Calculated properties

formula & case & theory & remark & energy change on reactive adsorption of the gas-phase molecule (negative if exothermic) [eV] \\
\hline
WCl$_{5}$ on α-cristobalite SiO$_{2}$ (101) with 4.9 CH$_{3}$ groups bonded to Si per square nanometre & coverage 0.61 per nm², reacted: split into WCH3Cl4 (with CH3 from the surface, unbound) and Cl (on Si), 1 W-Cl bond opened & HSE06-D3//r2SCAN+rVV10 & not checked against measurements; other products may be lower & -0.62 \\
XeF$_{2}$ precursor or reactant on an unpassivated monoclinic HfO$_{2}$(001) surface & coverage 0.95 per nm², reacted: split into Xe (on Hf) and 2 × F (on Hf), 2 Xe-F bonds opened & RPBE-D3//r2SCAN+rVV10 & not checked against measurements; the surface is metastable, as it has a lower form; other products may be lower & -3.45 \\
TaCl5 adsorbed on bare wurtzite ZnO(10-10) & coverage 0.75 per nm², reacted: split into TaCl3 (on O and Zn) and 2 × Cl (on Zn), 2 Ta-Cl bonds opened & rev-vdW-DF2//r2SCAN+rVV10 & not checked against measurements; other products may be lower & -3.47 \\